First-principles data

Crystal	Symmetry	System	Functional	Remark	Calculated density [g/cm3]	Mean nearest-neighbour (NN) spacing [Å]
CsRbAg2F6	P4/mmm	P4/mmm chemical order, 67% hetero-pairs	r2SCAN	doubtful: the cells may differ in a second way, such as a distortion that only some of them made, so their differences needn't come from the stated change	5.409	2.369